r2SCAN predicts that P2 Sn2 Ti5 in Cmce, no. 64 has a plasma frequency ωp of 1.89 eV, a Fermi velocity vF (rms) of 2.66 ×10⁵ m/s, a product of electrical resistivity ρ and carrier mean free path λ of 39.8 ×10⁻¹⁶ Ω m², a lowest plasma frequency ωp of 1.84 eV, a maximum plasma energy ħω_p of 1.93 eV and a figure of merit ρλ along the optimal transport axis of 37.2 ×10⁻¹⁶ Ω m².